- ZnMgO2 in P4/mmm, +1% [110] uniaxial strain: GGA-PBEsol V/N 9.6 Å^3/atom
- Sc2Sr3O6 in I4/mmm: rVV10 (remark: doubtful: it includes the strain energy of another functional's geometry) ΔE_f -3.33 eV atom⁻¹
- Zn2BiSbO6 in R-3: DFT-LDA lowest optical phonon frequency at Γ (imaginary shown as negative) 45.56 cm⁻¹
- Na3SbS2Se2 in Fmm2: r2SCAN+D3(BJ)-ATM direction-averaged optical dielectric constant 4.849, isotropically averaged refractive index n(λ → ∞) 2.202
- CoLa2Ba in R3m: GGA-PBEsol density of states within about 0.2 eV of the Fermi energy 0.979 states/eV per atom, Fermi-surface average of v_F 2.912 10⁵ m/s
- Li5PS in P4/mmm, +1.6% [001] uniaxial strain: GGA-PBEsol lowest optical phonon frequency at Γ (imaginary shown as negative) 169.9 cm⁻¹, direction-averaged optical dielectric constant 5.815, isotropically averaged refractive index n(λ → ∞) 2.412, extraordinary minus ordinary refractive index 0.000
- LuSbI6 in C2: MS-B86bl calculated E_g (direct) 2.725 eV
- AlPd2Mg2 in Immm, +0.5% [001] uniaxial strain: r²SCAN V/N 17.4 Å^3/atom
- Ti2CoAl3 in P4/mmm, on the lattice of Mn2CoAl3: r²SCAN density of states within about 0.2 eV of the Fermi energy 0.711 states/eV per atom
- CuRbS in I4/mmm, initial symmetry I4/mmm: r2SCAN+D4 direction-averaged optical dielectric constant 3.333, isotropically averaged refractive index n(λ → ∞) 1.826, extraordinary minus ordinary refractive index -0.219
- ZnCdSe2 in Cm: PET-MAD-S 1.6 (machine-learned potential) maximum zone-centre phonon frequency ω_max of the modelled cell 205.5 cm⁻¹
- Sr3SSe2 in P-3m1: PET-OMAD-S (machine-learned potential) V/N 28.7 Å^3/atom
- LuPd in P21/m: GGA-PBEsol calculated energy band gap 0.00 eV
- GaAlSb2 in R3m, (2,2) superlattice: PET-MAD-S 1.6 (machine-learned potential) orientation-averaged phonon thermal conductivity at room temperature 34.70 W m-1 K-1, lattice thermal conductivity perpendicular to the c axis at room temperature 37.77 W m-1 K-1, lattice contribution to the c-axis thermal conductivity at room temperature 28.57 W m-1 K-1, κ_l,avg (300 K, no isotope scattering) 35.27 W m-1 K-1
- La2Cu2GeSn in P-6m2: HSE calculated energy band gap 0.00 eV
- GeF4 in I-43m: r2SCAN+D3(BJ) (remark: without LO-TO splitting) highest phonon wavenumber at q = 0 (without LO–TO splitting) 753 cm⁻¹
- SnNi4SiO8 in F-43m, under 2 GPa pressure: r2SCAN+rVV10 V/N 10.0 Å^3/atom
- Ba4Mg4CuAg3 in I4mm: PET-MAD-S 1.6 (machine-learned potential) G_VRH 10.31 GPa, VRH-averaged elastic modulus E 27.28 GPa, maximum zone-centre phonon frequency ω_max of the modelled cell 215.7 cm⁻¹, ν_VRH 0.323, v_L (polycrystal) 2.913 km s⁻¹, aggregate shear-wave velocity V_S 1.490 km s⁻¹
- W3Nb2V in P4/mmm: PET-MAD-S 1.6 (machine-learned potential) compression modulus 184 GPa
- Rb2TeO2F4 in I4/m, -1.6% [001] uniaxial strain: HSE06+BSE E_b^exc of the direct-exciton ground state 3.173 eV, energy of the lowest optically active exciton 2.748 eV
- LaCu2P2 in I4/mmm: GGA-PBEsol density of states within about 0.2 eV of the Fermi energy 0.332 states/eV per atom, G_VRH 52.01 GPa, VRH-averaged elastic modulus E 134.9 GPa, C11 220.4 GPa, C12 50.24 GPa, C13 85.04 GPa
- D019 GaFe3, (10-10) plane strained biaxially by +1.6%, remaining dimensions unchanged: r²SCAN total magnetic moment per atom 1.93 μB per atom
- Y3AsTe2 in P-3m1: GGA-PBEsol lowest optical phonon frequency at Γ (imaginary shown as negative) 85.49 cm⁻¹
- Co2NbMg in P4/mmm, constrained to the MgNbPt2 lattice: r2SCAN-L calculated energy band gap 0.00 eV